Q: What does r2SCAN+rVV10 give for the band of the bend of OH bonded to three Hf (the higher in wavenumber of 2 such; one mode per cell) at the reacting site after the step O-H* + O-MoO2Cl* → (O)2MoO2* + HCl (earlier: MoO2Cl2 binds at O-H and loses Cl as HCl) on hydroxylated m-HfO₂(-111) (2.3 terminal OH and 2.3 μ-OH per nm²) (1.3 nm² surface cell) (remark: not checked against measurements; other bonds also changed, which the equation doesn't show; the product may have lower forms)?
A: The integrated IR absorption intensity per cell, polarised along the surface normal is 0.7 km/mol.